compound; symmetry; case; experiment; method; remark; result
CdZnO2; P3m1, #156; -; -; HSE; -; calculated band-gap energy 1.43 eV
Fe; Fm-3m; (001) surface, 20.5 Å film; Fe (bcc, Im-3m): mean surface energy = 2.1 J/m²; GGA-PBEsol; doubtful; E_surf 3.80 J m-2
MoSSe; Pm; sheet, 2 layers; -; HSE06@PBE; doubtful; valence band maximum below the vacuum level 5.41 eV
TiO2 (titanium dioxide); P3_121, #152; neutral point defect H_{i}, 27-atom supercell, O-rich conditions; -; MACE-MPA-0 (machine-learned potential); -; formation enthalpy -0.32 eV
CrCl3 (chromium(III) chloride); -; nanosheet; -; GGA-PBEsol; -; E_f -1.16 eV atom⁻¹
Cd2Zn2Se3Te; Cm, #8; (010) face, 10.5 Å thick layer; -; PBE+D3; doubtful: it includes the strain energy of another functional's geometry; E_surf 0.35 J m-2
NiAs-type VP; P63/mmc; (10-10) surface, 13.4 Å film; -; PET-OMAD-S (machine-learned potential); -; E_surf 1.75 J m-2
Ta2W2Se7Te; P3m1, #156; point defect S_{Se} (site 5 of 7), 1 out of 21; -; PBE+D3(BJ); -; "a-axis length 3.373 angstrom; lattice parameter c 25.59 angstrom; ⟨d⟩ from the doped site to its 3 NNs 2.428 angstrom; atomic volume change ΔΩ/Ω0 -0.384 %"
HfZrO4; Pc; -; -; r2SCAN+D3(BJ)-ATM; -; average volume per atom 11.2 Å^3/atom
alpha-tin monoxide; -; neutral point defect V_{O}, +0.5% biaxial strain in the (001) plane, 32-atom supercell; -; PBE+D3(BJ); -; "average outward displacement of the defect's nearest neighbors -0.041 angstrom; maximum host-atom displacement Δr_max 0.042 angstrom"
Ti3CN2; P-3m1, #164; neutral point defect V_{Ti} (site 1 of 3), cell size N_atoms = 48; -; GGA-PBEsol; -; "average outward displacement of the defect's nearest neighbors 0.067 angstrom; maximum host-atom displacement Δr_max 0.073 angstrom"
ilmenite-type MnNiO3; -; neutral point defect V_{Mn}, cell size N_atoms = 40; -; GGA-PBEsol; -; "average outward displacement of the defect's nearest neighbors 0.139 angstrom; maximum host-atom displacement Δr_max 0.234 angstrom"
HfSSe; P2/m, #10; nanosheet, layer count 1; -; optB88-vdW; -; electron affinity (EA) 5.35 eV
Cu4SiGeO8; I-4m2, #119; -; -; GGA-PBEsol; doubtful; "lattice parameter c 9.877 angstrom; average bond length from Ge to its 4 closest atoms 1.805 angstrom"
L10 CoNi; P4/mmm; (110) surface, 10.3 Å film; -; DFT-LDA; -; magnetization M 1.18 μB per atom
FeB-type titanium monosilicide; -; (100) face, 9.7 Å thick layer; -; GGA-PBEsol; -; WF 3.01 eV
MgZnSe2; P3m1, #156; (11-20) face, 8.3 Å thick layer; -; PET-OMAD-S (machine-learned potential); -; E_surf 0.37 J m-2
α-sodium metavanadate; C2/c, #15; (001) face, 11.1 Å thick layer; -; GGA-PBEsol; -; E_surf 0.45 J m-2
Ag4WO4; I4/mmm, #139; -; -; PET-OMat-S (machine-learned potential); -; "single-crystal elastic constant C44 0.99 GPa; Hill-averaged Poisson ratio 0.435"
Li2AgPb; F-43m, #216; (110) face, 9.4 Å thick layer; -; DFT-LDA; doubtful: it includes the strain energy of another functional's geometry; E_surf 0.78 J m-2
TiMoGe2Si2; F222, #22; -; -; SevenNet-0 (machine-learned potential); -; bulk modulus K 159 GPa
HfZr2TiO8; Fmm2, #42; -; -; r²SCAN; -; "a-axis length 7.114 angstrom; unit cell dimension b 7.117 angstrom; lattice parameter c 10.40 angstrom"
wurtzite CdTe; P63mc; neutral Te-on-Cd antisite, 36-atom cell, Cd-rich; -; GGA-PBE; -; formation enthalpy 3.11 eV
NaSbO2 (sodium antimonite); C2/c, #15; (001) face, 10.9 Å thick layer; -; r²SCAN; -; calculated minimum direct energy gap 2.078 eV